Calculated properties

Crystal, Space group, Case, Functional, Remark, Result
Ti adatom on W(211), -, -, RPBE, the same calculation in r2SCAN+rVV10 missed its lab check on metal adatoms, energy change on adsorbing an isolated atom on the surface (negative if bound) -5.432 eV
a free-standing (-201) film of 4 cation layers cut from β (C2/m) Ga2O3, -, "indexed on a 12.2 × 3.0 × 5.8 Å cell, bare", HSE06 on r²SCAN+rVV10 geometries, not checked against measurements; the k-mesh can miss a band edge, bulk-referenced electron affinity (average of the two surfaces) 4.74 eV
"a single Cu adatom on hydroxylated monoclinic HfO2(-111), with 2.3 terminal OH and 2.3 bridging OH per nm²", -, unreacted with the surface, DFT (PBEsol), the same calculation in r2SCAN+rVV10 missed its lab check, energy released on adsorbing a free atom from vacuum (positive if exothermic) 1.36 eV
ZrSi2, Cmcm, "free-standing 1.1 nm thick (001) film, 6 atomic layers", PBEsol on rescaled r²SCAN geometries, this method missed its lab check on elements' work functions, work function 4.35 eV
the reaction Ni(dmap)2* → Ni(dmap)* + dmap* on Ni/Si-terminated NiSi(111) precovered with 10.4 O per nm², -, "1.54 nm² cell, dmap: 1-dimethylamino-2-propoxide", harmonic transition-state theory on optB88-vdW//rev-vdW-DF2, "the same calculation in rev-vdW-DF2 missed its lab check on clean surfaces' barriers; the surface itself rearranges; the layer rearranges into a lower form than its reference; the layer has a lower arrangement that the search missed; the barrier may be far too high, as the path may not begin at the reactant's lowest pose; counts from the reactant's rearranged layer; the top may be too high, as its layer is in a higher form than the reactant's; may include a further rebuilding of the surface; a lower path may have been missed", "log10(k_rev/s⁻¹) at 300 °C, per site at unit coverages -28.1"
COOH adsorbed on the Mo(321) surface precovered with 10.8 × 10^14 F atoms/cm², -, 1.11 nm² cell, rev-vdW-DF2, "the layer rearranges into a higher form than its reference, and a lower one may exist", closest O(ads)–Mo(surf) contact 2.19 angstrom; closest C(ads)–Mo(surf) contact 2.12 angstrom; internal O-C bond length of the adsorbate 1.32 angstrom; internal O-H bond length of the adsorbate 0.99 angstrom
In_P point defect near the interface of a coherent In₀.₅Ga₀.₅As epilayer on InP(001), -, "2.1 Å into the InP from interface 1, at a site bonded to 4 In", HSE06 hybrid DFT, one site in one model, "net spin polarization N↑ − N↓ in charge state 0 0.00 μ_B; shortest bond distance from the In atom, to a neighboring In, charge state 0 2.677 angstrom; atomic charge of In in the intrinsic atomic orbital basis, charge state 0 -0.17 e"
zinc blende GaP, -, "gallium-site palladium, net spin 2 μB at charge +1 and 3 μB at charge 0", HSE06 + one-dimensional multiphonon theory, "the spin is unsure; from an extrapolated curve; such values missed their lab check badly, and real capture can be far faster", "direct NMP hole capture cross section, 300 K, charge state 0 3.8e-14 cm²; direct NMP hole capture cross section, 150 K, charge state 0 5.3e-14 cm²; direct NMP hole capture cross section, 450 K, charge state 0 2.9e-14 cm²; nonradiative hole capture coefficient at 300 K, direct multiphonon emission, for a centre initially in charge state 0 5.5e-07 cm³/s; thermal activation energy of σ_p near 300 K, hole capture by the defect in charge state 0 -0.01 eV"
Al, Fm-3m, "randomly placed I atoms on Al sites, 2.9 per 100 lattice sites", DFT (PBEsol), "many defects may have changed form on relaxing; a cell changed shape, which a film might not allow", DOS at E_F 0.43 states/(eV atom)
N substituting for O near the interface of Al₂O₃ on Al₀.₂₅Ga₀.₇₅N(0001), -, "4.5 Å into the amorphous Al2O3 from interface 2, the N face, (000-1), of Al0.25Ga0.75N against Al2O3, at a site bonded to 3 Al", HSE06 hybrid DFT, one site in one model; this method missed its lab check, "isotropic 14N hyperfine splitting constant of the atom bearing the most spin density, in the 0 charge state 27.3 MHz"
α-cristobalite SiO2(101) with 4.9 single silanols per nm², -, "band of the bend of OH bonded to Si (mixed with the Si-O stretch of OH bonded to Si; motion of the slab's own bonds; 4 modes per cell) at the reacting site after the step O-H* + SiMe3Cl → O-SiMe2Cl* + CH4, 1.6 nm² cell", DFT (PBEsol), not checked against measurements; the product may have lower forms, per-cell infrared absorption intensity for light polarized normal to the surface 280 km/mol
amorphous In-Ga-Zn-O (In:Ga:Zn = 5:1:6), -, "O atom (bonded to 1 In and 2 Zn; 3.99 Å from the defect) at interstitial H (charge +1; as a hydroxyl; nearest metals Zn at 2.2 Å, In at 2.5 Å, Zn at 2.5 Å, In at 2.5 Å and In at 2.6 Å)", r2SCAN meta-GGA, "not checked against measurements; a learned potential made the glass; without the cell's charged background, about 0.2 eV higher per unit of positive charge; with the core hole its sign may differ", "initial-state chemical shift of the O 1s binding energy from its mean in the defect-free film -0.13 eV; O 1s binding energy shift in the initial-state approximation, relative to the same atom without the defect 0.00 eV"